Simulation summary

* amorphous Ta2O5 with 4.7 OH per nm², inhibitor layer of butanethiol (bound by BuSH + OH* → C4H9S* + H2O), 1.27 nm² cell: optB88-vdW//r2SCAN+rVV10 (remark: r2SCAN+rVV10 missed its lab check on layers' densities and losses; one patch of a glass that a learned potential made; the full layer is unfavourable at 200 °C and 100 Pa; the slab has a lower form) ΔE per molecule added, θ = 2.4 → 3.1 nm⁻² -0.15 eV, ΔE per molecule added, θ = 3.1 → 3.9 nm⁻² 0.32 eV
* amorphous In-Ga-Zn-O (In:Ga:Zn = 3:1:1), In atom (bonded to 5 O and 1 H; to 6 O without the defect; 2.22 Å from the defect) at an O vacancy holding one H (charge +1; as H on metal; the missing O was bonded to 3 In; nearest metals In at 2.0 Å, In at 2.1 Å, In at 2.2 Å, In at 3.2 Å and Ga at 3.6 Å): LAK on r2SCAN geometries (remark: such values missed their lab check, which had only other elements; a learned potential made the glass) ¹¹⁵In C_Q -340 MHz
* gaseous NbCl2: ωB97M(2)//PBE0-D3(BJ) broken-symmetry doublet–quartet energy difference, E(BS doublet) − E(quartet) 59.5 kJ/mol
* amorphous Si3N4 with 4.3 NH2 and 4.3 NH per nm², reaction [C11H19O2]* + Ru(EtCp)2 → EtCp* + [C11H19O2]Ru(EtCp) (Ru(EtCp)2 = bis(ethylcyclopentadienyl)ruthenium) at a full inhibitor layer of 2,2,6,6-tetramethyl-3,5-heptanedione (enol) (bound by Hthd + NH2* → C11H19O2* + NH3; 1.7 per nm²), 1.16 nm² cell: HSE06-D3(BJ)//r2SCAN+rVV10 (remark: not checked against measurements; from a constrained structure, not a true saddle; its edge-sharing tetrahedra may be unusually reactive; one patch of a glass that a learned potential made; the slab has a lower form) saddle-point energy relative to the isolated reactants 10.16 eV, energy barrier with respect to the adsorbed state 10.97 eV
* the aqueous cleavage of the Al-O bond of Al(OH)2(H2O)-OAl(OH)2(H2O) (a cluster model of Al2O3) by H2SO4, 3 further explicit waters, etchant at 1 mol/L, its parts already together, a path on which the metal first binds the new group: ωB97M-V/SMD//B3LYP-D4 (remark: this method missed its lab check; in ωB97M-V/SMD it lies below a neighboring minimum, so is no barrier from that side; includes the metal's uptake of water; the metal may hold too few waters; forms with a further bridge, which can be much lower, were left out) ΔG‡(TS1) vs. separated reactants (Al–O formation, 25 °C) -36.5 kJ/mol
* bare TiN(100), inhibitor layer of 1,2,4-triazole (bound by triazole → C2H2N3* + ½ H2), 1.78 nm² cell: r2SCAN+rVV10 (remark: this method missed its lab check on layers' densities and losses) ΔE per molecule added, θ = 0 → 0.6 nm⁻² -2.02 eV, ΔE per molecule added, θ = 0.6 → 1.1 nm⁻² -1.97 eV, ΔE per molecule added, θ = 1.1 → 1.7 nm⁻² -1.97 eV, ΔE per molecule added, θ = 1.7 → 2.2 nm⁻² -2.02 eV, ΔE per molecule added, θ = 2.2 → 3.4 nm⁻² -1.92 eV, ΔE per molecule added, θ = 3.4 → 3.9 nm⁻² -1.94 eV
* elementary step CH3I* → CH3* + I* at the Al/Rh-terminated (110) surface of RhAl: r2SCAN+rVV10//rev-vdW-DF2 (remark: not checked against measurements) ΔE_rxn (species adsorbed separately) -1.43 eV
* gas-phase reaction ZrCp2(NH2)2 → ZrCp2(NH2) + NH2: PBE0-D3(BJ) d(Zr-N) to the leaving ligand in the reactant 2.080 angstrom, total Wiberg-Mayer bond index to the leaving ligand 0.96, relaxed force constant of the bond that breaks 248 N/m, q_Bader(LG), reactant (LG = leaving group) -0.62 e, electronic dissociation energy to unrelaxed fragments 381 kJ/mol
* the second intermediate in the aqueous cleavage of the Si-N bond of Si(OSi(OH)3)(OH)2-NHSiH3 (a cluster model of nitride with silica on it) by acid hydrolysis with H3O⁺, 3 further explicit waters, etchant at 1 mol/L, associative path; at this point: adduct: ωB97M-V/SMD//B3LYP-D4 Wiberg bond index of the Si–N bond to the leaving group 0.40, IAO atomic charge at the Si centre 1.87 e, charge of the departing N atom in the intrinsic atomic orbital basis -0.93 e
* polar o-ZrO2 with 6.25% of the cations replaced by Al and 1.56% of the O sites left vacant as compensation, epitaxially strained to the (001) plane of the polar phase at +1% biaxial strain, in its own lowest-energy orientation, single Zr30Al2O63 SQS: r2SCAN+rVV10 (remark: not checked against measurements) total energy difference with respect to the Pca2_1 ferroelectric film -4.4 meV per formula unit
* silicon, vacancy–As defect pair (V(Si)–As(Si)), in the lowest-energy configuration along its migration path: r2SCAN (remark: this method missed its lab check) relaxation volume in charge state -1 with the Fermi level at the valence band maximum -12.6 Å^3, ΔV_rel (q = -1, EF = EC) -9.7 Å^3
* free pair of neutral nickel and arsenic atoms, screened-to-unscreened ratio of the internuclear potential, for the lowest state found: scalar-relativistic r2SCAN (remark: not checked against measurements) screening function at r = 2 Å -0.000335